Calculated properties

When a neutral Ag vacancy in Mo5Ag2 in I4/mmm (35-atom cell, Ag-rich) is calculated with hybrid DFT (HSE06) (remark: doubtful: it includes the strain energy of another functional's geometry), the defect formation enthalpy ΔHf is 0.30 eV.

We ran r2SCAN+D3(BJ) on neutral V_{Sn} in CdSnS2 in P4/mmm, No. 123 (32 atoms per supercell, pure elements as reference) and found that its defect formation enthalpy ΔHf is 0.27 eV.

We ran DFT (PBEsol) on neutral v_{Ge} in Ti3VSi2Ge2 in Pmmm, No. 47 (32 atoms per supercell, pure elements as reference) and found that its defect formation enthalpy ΔHf is 2.27 eV.

We ran DFT-LDA on neutral P_{As} in Al6NP4As in Pm, No. 6 (48 atoms per supercell, pure elements as reference) (remark: doubtful: it includes the strain energy of another functional's geometry) and found that its defect formation enthalpy ΔHf is -0.36 eV.

When neutral V_{Br} in KIn2ClBr2 in I4/mmm, No. 139 (30 atoms per supercell, pure elements as reference) is calculated with vdW-DF3-opt2 (remark: doubtful: it includes the strain energy of another functional's geometry), the defect formation enthalpy ΔHf is 3.15 eV.

When a neutral O interstitial in LaGe5 in Immm (24-atom cell, Ge-rich) is calculated with DFT (r2SCAN), the defect formation enthalpy ΔHf is -2.27 eV.

When neutral V_{In} in Ca5InSi2 in Fmmm, No. 69 (32 atoms per supercell, pure elements as reference) is calculated with MS-B86bl (remark: doubtful: it includes the strain energy of another functional's geometry), the defect formation enthalpy ΔHf is 1.27 eV.

When neutral V_{Rh} in RuRhAl12 in Amm2, No. 38 (56 atoms per supercell, pure elements as reference) is calculated with BEEF-vdW (remark: doubtful: it includes the strain energy of another functional's geometry), the defect formation enthalpy ΔHf is 3.37 eV.

We ran PET-OMat-S (machine-learned potential) on neutral Te_{i} in HfZr3Se6Te2 in P3m1, No. 156 (36 atoms per supercell, pure elements as reference) (remark: doubtful: it includes the strain energy of another functional's geometry) and found that its defect formation enthalpy ΔHf is 2.21 eV.

When neutral V_{Ni} (site 3 of 3) in Ca2Ni3P4 in P-4m2, No. 115 (36 atoms per supercell, pure elements as reference) is calculated with hybrid DFT (HSE06) (remark: doubtful: it includes the strain energy of another functional's geometry), the defect formation enthalpy ΔHf is 1.30 eV.

We ran hybrid DFT (HSE06) on neutral V_{Bi} (5-fold site) in RhPt2Bi4 in C2/m, No. 12 (28 atoms per supercell, pure elements as reference) (remark: doubtful: it includes the strain energy of another functional's geometry) and found that its defect formation enthalpy ΔHf is 2.35 eV.

When neutral V_{Al} in Hf3RhCo2Al3 in P31m, No. 157 (27 atoms per supercell, pure elements as reference) is calculated with DFT (r2SCAN), the defect formation enthalpy ΔHf is 2.50 eV.

When neutral V_{S} (site 6 of 7) in Hf3TiS7Se in Cm, No. 8 (36 atoms per supercell, pure elements as reference) is calculated with r2SCAN+D3(BJ), the defect formation enthalpy ΔHf is 3.45 eV.

We ran r2SCAN+D3(BJ)-ATM on neutral V_{N} (site 3 of 4) in YSc5N6 in P4/mmm, No. 123 (48 atoms per supercell, pure elements as reference) (remark: doubtful) and found that its defect formation enthalpy ΔHf is 3.91 eV.

When neutral V_{Ba} (site 2 of 2) in Ba3HfTi2O9 in P-3m1, No. 164 (30 atoms per supercell, pure elements as reference) is calculated with MACE-MPA-0+D3(BJ) (machine-learned potential), the defect formation enthalpy ΔHf is 8.60 eV.

We ran rev-vdW-DF2 on neutral V_{Se} (next to 1 Cd, 2 Hg and 1 Zn) in CdHgZn2Se4 in Pm, No. 6 (32 atoms per supercell, pure elements as reference) (remark: doubtful: it includes the strain energy of another functional's geometry) and found that its defect formation enthalpy ΔHf is 0.74 eV.

We ran DFT (PBEsol) on a neutral Al vacancy in TiVAl2 in P4/mmm (36-atom cell, from the pure elements) and found that its defect formation enthalpy ΔHf is 2.92 eV.

We ran optB88-vdW on neutral V_{Hf} in HfZrCS in P-3m1, No. 164 (32 atoms per supercell, pure elements as reference) (remark: doubtful: it includes the strain energy of another functional's geometry) and found that its defect formation enthalpy ΔHf is 4.25 eV.

When neutral V_{Se} (site 3 of 4) in SnGeSi2Se8 in C2, No. 5 (48 atoms per supercell, pure elements as reference) is calculated with optB88-vdW (remark: doubtful: it includes the strain energy of another functional's geometry), the defect formation enthalpy ΔHf is 1.47 eV.

We ran optPBE-vdW on a neutral Zr interstitial in MgZr3C2 in P63/mmc (36-atom cell, from the pure elements) (remark: doubtful: it includes the strain energy of another functional's geometry) and found that its defect formation enthalpy ΔHf is 0.72 eV.

We ran TM on a neutral Co vacancy in TiCo4Pt in F-43m (24-atom cell, from the pure elements) (remark: doubtful: it includes the strain energy of another functional's geometry) and found that its defect formation enthalpy ΔHf is 1.33 eV.

We ran r2SCAN+rVV10 on neutral V_{Fe} in Ru2FeAl in P4/mmm, No. 123 (32 atoms per supercell, pure elements as reference) and found that its defect formation enthalpy ΔHf is 3.00 eV.

We ran DFT (r2SCAN) on neutral V_{Zr} (site 2 of 2) in Zr3In in I4/mmm, No. 139 (36-atom supercell, Zr-rich conditions) and found that its defect formation enthalpy ΔHf is 2.14 eV.

We ran DFT (PBEsol) on neutral Si_{Mg} in MgRuCoSi in F-43m, No. 216 (32 atoms per supercell, pure elements as reference) and found that its defect formation enthalpy ΔHf is -2.29 eV.

When neutral V_{O} in LaCu7O12 in Im-3, No. 204 (40 atoms per supercell, pure elements as reference) is calculated with SOGGA11 (remark: doubtful: it includes the strain energy of another functional's geometry), the defect formation enthalpy ΔHf is 0.12 eV.

We ran DFT (r2SCAN) on neutral Br_{i} in KAs4O6Br in P6/mmm, No. 191 (36 atoms per supercell, pure elements as reference) and found that its defect formation enthalpy ΔHf is 1.61 eV.

We ran hybrid DFT (HSE06) on a neutral B vacancy in Ru2NiB2 in P4/mbm (40-atom cell, from the pure elements) (remark: doubtful: it includes the strain energy of another functional's geometry) and found that its defect formation enthalpy ΔHf is 0.85 eV.

When neutral V_{Sn} (next to 6 S) in a sheet of Sn2PtS5Se (27 atoms per supercell, pure elements as reference) is calculated with DFT-LDA (remark: doubtful: it includes the strain energy of another functional's geometry), the defect formation enthalpy ΔHf is 4.79 eV.

We ran hybrid DFT (HSE06) on neutral Zn_{Au} (next to 1 Zn) in Ba6PtAu2Zn in R3, No. 146 (30 atoms per supercell, pure elements as reference) (remark: doubtful: it includes the strain energy of another functional's geometry) and found that its defect formation enthalpy ΔHf is 1.32 eV.

When a neutral Cl vacancy (4-fold site) in Sc4BBrCl4 in C2/m (30-atom cell, from the pure elements) is calculated with hybrid DFT (HSE06) (remark: doubtful: it includes the strain energy of another functional's geometry), the defect formation enthalpy ΔHf is 4.32 eV.

When neutral N_{i} in In7Te in Fm-3m, No. 225 (32-atom supercell, Te-rich conditions) is calculated with DFT (PBEsol), the defect formation enthalpy ΔHf is 1.55 eV.

We ran DFT (PBEsol) on neutral V_{S} in Sc3Sb2S in P-3m1, No. 164 (24 atoms per supercell, pure elements as reference) and found that its defect formation enthalpy ΔHf is 4.64 eV.